Calculated properties

## gas-phase dissociation NbF5(PH3)⁺ (in loosely held pieces) → NbF4(PH3) + F⁺
ωB97M-V//ωB97X-D3(BJ) results
remark: not checked against measurements; DFT may falsely share the charge between the ion's pieces
E_diss at 0 K: 12.94 eV